Calculated properties

As3Te2S2 (space group C2/m, no. 12)
functional: PET-MAD-S 1.6 (machine-learned potential)
B0: 20 GPa

HgHO (space group C2/m)
functional: rev-vdW-DF2
B0: 28 GPa

molybdenum cobalt gallium carbide (MoCoGaC) (space group P63mc, no. 186)
functional: HSE06
B0: 215 GPa

Zr-Pd-Ni-In compound Zr2PdNi3In2 (space group P-4m2, no. 115)
functional: PBEsol
B0: 157 GPa

CuSbTe3 (space group Cmc21, no. 36)
functional: MACE-MPA-0 (machine-learned potential)
B0: 37 GPa

Sn2BO3Br (space group P321, no. 150)
functional: AM05
B0: 33 GPa

ZrAgPb (space group I4/mmm)
functional: MACE-MPA-0 (machine-learned potential)
B0: 94 GPa

α-quartz GeO2 (space group P3121)
functional: r2SCAN
B0: 44 GPa
lab value: bulk modulus 35 GPa (quartz)

Co-Cu-Al compound Co2CuAl4 (space group C2/m, no. 12)
functional: PET-OMat-S (machine-learned potential)
B0: 108 GPa

Ag-Sn-Bi-Pb compound Ag12Sn2BiPb (space group I4/mmm, no. 139)
functional: MACE-MPA-0 (machine-learned potential)
B0: 62 GPa

Mg-Ga compound Mg7Ga (space group P-6m2, no. 187), at the lattice parameters of Mg7Sn
functional: PBEsol
B0: 33 GPa

Al8Pb (space group I4/mmm)
functional: r2SCAN
B0: 73 GPa

LiCuBi2O2S2 (space group P-4m2, no. 115)
functional: MACE-MPA-0+D3(BJ) (machine-learned potential)
B0: 77 GPa

Mo-Co-Cu compound Mo3Co2Cu3 (space group R32, no. 155)
functional: MACE-MPA-0 (machine-learned potential)
B0: 222 GPa

hafnium cobalt zinc germanide (HfCo4Zn2Ge) (space group P4/mmm, no. 123)
functional: MACE-MPA-0 (machine-learned potential)
B0: 187 GPa

W-Rh compound WRh2 (space group I4/mmm, no. 139)
functional: PBEsol
B0: 292 GPa

FeSiAl (space group I4mm, no. 107)
functional: PET-OMat-S (machine-learned potential)
B0: 135 GPa

Ag2MgSnSe2Te2 (space group C2, no. 5)
functional: PBEsol
B0: 46 GPa

Ta-Ni-Pd compound Ta2Ni5Pd5 (space group Pmmm, no. 47)
functional: PET-OMat-S (machine-learned potential)
B0: 188 GPa

ordered Fe2In0.5Ga0.5N (space group P-6m2, no. 187)
functional: r2SCAN
remark: doubtful
B0: 165 GPa

Mo-Ir compound Mo3Ir2 (space group P4/mmm, no. 123)
functional: PET-OMAD-S (machine-learned potential)
B0: 287 GPa

Mn-Pt-Zn compound MnPt5Zn4 (space group P4/mmm, no. 123)
functional: rVV10
B0: 166 GPa

Mg-Sc-Ru compound MgSc2Ru (space group P4/mmm, no. 123)
functional: vdW-DF3-opt2
B0: 70 GPa

Co-Cu-Ni compound CoCu5Ni2 (space group I4/mmm, no. 139)
functional: r2SCAN
B0: 176 GPa